First-principles data

Q: What does TM give for HfVZrCrN4 [Pmm2] (remark: doubtful: the cell and its end members may not have kept one structure)?
A: The energy of mixing from Hf2ZrCrN4 and V2ZrCrN4 in the Pmmm structure is -41.76 meV/atom.